First-principles data

| formula | space group | functional | result | experimental value |
|---|---|---|---|---|
| MnPdF4 | Cmmm, no. 65 | r2SCAN+U | cell volume per atom 13.6 Å³/atom | - |
| LaAsS | Pnma | hybrid DFT (HSE06) | calculated band gap Eg 0.00 eV | - |
| vanadium monoxide (VO) | Pbcm, no. 57 | r2SCAN+U | enthalpy of formation -1.76 eV atom⁻¹ | VO (Fm-3m): formation enthalpy = -420 kJ/mol (298 K) |
| GdFe(NH2)6 | R-3, no. 148 | r2SCAN+rVV10 | density 3.21 g/cm3; energy of cohesion 3.72 eV atom⁻¹ | - |
| magnesium metaphosphate (MgP2O6) | I-42m, no. 121 | DFT (PBE) | density 1.66 g/cm3; decomposition energy (negative if stable) 17 meV/atom; energy of cohesion 5.37 eV atom⁻¹ | MgP2O6 (amorphous): density = 2.43 g/cm³ (melt-quenched glass) |
| thortveitite-type manganese pyroarsenate | - | r2SCAN+U | density 4.41 g/cm3; decomposition energy (negative if stable) -8 meV/atom | - |
| CsCl-type LuCd | - | DFT (r2SCAN) | density 9.87 g/cm3; decomposition energy (negative if stable) -104 meV/atom; energy of cohesion 3.02 eV atom⁻¹; D(EF) 0.60 per eV per atom | - |
| Na2ZrCl6 | P-31m | HSE06+D3 | total magnetic moment per atom 0.00 μB/atom | - |